Computed values

formula  case  method  remark  shortest cell edge in the pseudocubic setting [Å]  second-longest pseudocubic lattice parameter [Å]  longest pseudocubic lattice parameter [Å]
substoichiometric antipolar Pbca Hf0.75Zr0.25O2 missing 6.25% of its oxygen atoms, with the vacancies uncompensated  fully relaxed, single Hf24Zr8O60 SQS  GGA-PBEsol  not checked against measurements  4.998  5.019  5.221
tetragonal (P42/nmc) Hf0.75Zr0.25O2 with Ti on 6.25% of the cation sites  stress-free, one quasi-random Hf23Zr7Ti2O64 cell  HSE  not checked against measurements; the tetragonal cell is distorted, and is tetragonal only on average  5.061  5.061  5.206
Hf0.5Zr0.5O2 + 6.25 at.% Mg (cation basis), orthorhombic Pbca, antipolar, with 3.12% of O sites empty to balance the dopant charge  Hf15Zr15Mg2O62 SQS supercell, one configuration, matched to the polar phase's (111) plane at +2% biaxial strain, own lowest-energy orientation  GGA-PBEsol  not checked against measurements  5.048  5.123  5.244
non-polar orthorhombic (Pbcn) Hf0.5Zr0.5O2 with N on 3.12% of the anion sites and F on 3.12% of the anion sites  fully relaxed, single Hf16Zr16O60N2F2 SQS  GGA-PBEsol  not checked against measurements  4.971  5.195  5.662
S-doped monoclinic HfO2 (P21/c) with S on 3.12% of anion sites  fully relaxed Hf32O62S2 supercell  DFT-LDA  not checked against measurements  5.063  5.171  5.198
Be-substituted m-phase HfO2 (P21/c) with a Be cation fraction of 3.12% and a compensating O-vacancy fraction of 1.56%  Hf31BeO63 SQS supercell, one configuration, matched to the polar phase's (111) plane at -2% biaxial strain, own lowest-energy orientation  DFT-LDA  not checked against measurements; the monoclinic phase is strongly distorted  5.000  5.080  5.249
Hf0.5Zr0.5O2 + 3.12 at.% Ba (cation basis), orthorhombic Pbca, antipolar, with 1.56% of O sites empty to balance the dopant charge  Zr16Hf15BaO63 SQS supercell, one configuration, matched to the polar phase's (001) plane at -1% biaxial strain, own lowest-energy orientation  r²SCAN+rVV10  not checked against measurements  4.992  5.122  5.219
non-polar orthorhombic (Pbcn) HfO2 with Ca on 6.25% of the cation sites and Nb on 12.5% of the cation sites  stress-free, one quasi-random Hf26Nb4Ca2O64 cell  r²SCAN+rVV10  not checked against measurements  4.941  5.171  5.625
Mg-doped monoclinic HfO2 (P21/c) with 3.12% of cation sites doped, charge-compensating O vacancies on 1.56% of O sites and uncompensated O vacancies on a further 1.56%  fully relaxed, single Hf31MgO62 SQS  HSE  not checked against measurements  5.128  5.164  5.294
polar Pca2₁ HfO2 containing In on 6.25% of cation sites together with compensating O-site vacancies on 1.56% of O sites  Hf30In2O63 SQS supercell, one configuration, matched to the polar phase's (111) plane at -2% biaxial strain, own lowest-energy orientation  GGA-PBEsol  not checked against measurements  5.002  5.023  5.193
polar orthorhombic (Pca21) Hf0.5Zr0.5O2 with Ca on 6.25% of the cation sites and compensating vacancies on 3.12% of the O sites  clamped to the polar phase's (111) plane at -2% biaxial strain, in its own lowest orientation, one quasi-random Hf15Zr15Ca2O62 cell  DFT-LDA  not checked against measurements  4.970  5.031  5.156
polar orthorhombic (Pca21) HfO2 with La on 6.25% of the cation sites and Ta on 6.25% of the cation sites  Hf28La2Ta2O64 SQS supercell, one configuration, matched to the polar phase's (001) plane at -2% biaxial strain, own lowest-energy orientation  GGA-PBEsol  not checked against measurements  4.955  5.146  5.272
polar orthorhombic (Pca21) HfO2 with Al on 12.5% of the cation sites and compensating vacancies on 3.12% of the O sites  clamped to the polar phase's (111) plane at 0% biaxial strain, in its own lowest orientation, one quasi-random Hf28Al4O62 cell  r²SCAN+rVV10  not checked against measurements  4.965  5.020  5.246
monoclinic (P21/c) HfO2 with Sc on 6.25% of the cation sites and H on 3.12% of the anion sites  stress-free, one quasi-random Hf30Sc2O62H2 cell  GGA-PBEsol  not checked against measurements  5.100  5.163  5.270
(La, V) co-doped monoclinic ZrO2 (P21/c) with 9.38% La and 9.38% V on the cation sites  fully relaxed, single Zr26La3V3O64 SQS  HSE  not checked against measurements  5.172  5.194  5.422
Hf0.5Zr0.5O2 + 12.5 at.% Cr (cation basis), orthorhombic Pbca, antipolar, with 3.12% of O sites empty to balance the dopant charge  fully relaxed, single Hf14Zr14Cr4O62 SQS  r²SCAN  not checked against measurements  5.022  5.046  5.201